Calculated properties

Compound	Symmetry	System	Method	Remark	Result
Zn2Al5	C2/m	under +1.5% of biaxial strain in the (001) plane ({311} on the underlying cubic axes)	r²SCAN	-	DOS near EF (about ±0.4 eV) 0.348 states/eV per atom
hexagonal Ca1 Cu1 P1	P6₃/mmc	-	r²SCAN	doubtful	DOS near EF (about ±0.4 eV) 0.086 states/eV per atom
beta-titanous chloride	-	point defect Zr_Ti, Zr doping level: 25%	DFT-LDA	doubtful	DOS near EF (about ±0.4 eV) 0.435 states/eV per atom
trigonal Mo1 N2 Ta1	P3m1	point defect Va_N⁰ (site 3 of 4), calculated in a cell of 32 atoms	GGA-PBEsol	-	DOS near EF (about ±0.4 eV) 0.338 states/eV per atom
Li15Si4	I-43d	As substituting for Si, 1 in 8	GGA-PBE	doubtful	DOS near EF (about ±0.4 eV) 0.187 states/eV per atom
hcp Cd	P63/mmc	-	GGA-PBEsol	-	DOS near EF (about ±0.4 eV) 0.263 states/eV per atom; Drude ħω_p (rms average over x, y and z) 7.956 eV; bare in-plane plasma frequency ωp,ab 7.573 eV; free-carrier plasma energy in the c direction 8.673 eV; mean ρ0 × λ over crystal directions 12.06 10⁻¹⁶ Ω m²; ρ0λ within the basal plane 12.80 10⁻¹⁶ Ω m²
trigonal ordered Sn₀.₃₇₅Si₀.₁₂₅Ge₀.₅	P3m1	-	DFT-LDA	doubtful	DOS near EF (about ±0.4 eV) 0.120 states/eV per atom
RuNi	R-3m	-	LDA (VWN)	-	DOS near EF (about ±0.4 eV) 1.440 states/eV per atom
monoclinic ordered Hf₀.₅Ti₀.₅Te₂	C2/m	-	r2SCAN+rVV10	-	DOS near EF (about ±0.4 eV) 0.342 states/eV per atom
monoclinic Au1 Co1 Si4	C2/m	-0.8% biaxial strain in the (10-10) plane, indexed on the ordered cell	GGA-PBEsol	-	DOS near EF (about ±0.4 eV) 0.350 states/eV per atom
Ga2AsSb	R3m	Se substituting for Sb (site 2 of 2), 1 in 8	r²SCAN	-	DOS near EF (about ±0.4 eV) 0.132 states/eV per atom
orthorhombic Co2 Fe1 Mn1 Ni4	Pmm2	point defect Cu_Co (next to 2 Co, 2 Fe, 2 Mn and 6 Ni), Cu doping level: 12.5%	GGA-PBEsol	-	DOS near EF (about ±0.4 eV) 0.975 states/eV per atom; spin polarization P close to the Fermi level -14.35 %; net spin magnetization integrated over the cell 42.68 μB; highest spin magnetic moment among all atomic sites 3.019 μB
trigonal Co3 Ni4 Sn4	P3m1	-	DFT-LDA	-	DOS near EF (about ±0.4 eV) 0.931 states/eV per atom; highest spin magnetic moment among all atomic sites 0.000 μB
zinc blende gallium bismide	-	-	GGA-PBEsol	-	DOS near EF (about ±0.4 eV) 0.107 states/eV per atom
cubic C2 In1 Sc6 Sn1	Fm-3m	-	GGA-PBEsol	doubtful	DOS near EF (about ±0.4 eV) 0.332 states/eV per atom
cubic Br3 Ga1 In3	Pm-3m	point defect Ge_Ga, 1/4 substitution	r²SCAN	doubtful	DOS near EF (about ±0.4 eV) 0.251 states/eV per atom